Calculated properties

* ZnCuY2As2O2 [P-4m2, no. 115], biaxial ε_∥ = +0.8%, (110) plane: HSE06 volume 17.1 Å³/atom
* Ta2BaK2O7 [I4/mmm, no. 139]: r2SCAN+D3(BJ) volume 14.6 Å³/atom
* Ga2B2AsSb3 [R3m, no. 160]: LDA volume 21.1 Å³/atom
* CuSnS2 [Pmna, no. 53]: r2SCAN+SOC volume 20.0 Å³/atom